First-principles data

cubic Ba1 Cd4 La1 (space group F-43m, no. 216) (ε_[001] = +0.75%, uniaxial) was studied in PET-OMAD-S (machine-learned potential), where its volume equals 26.8 Å³/atom.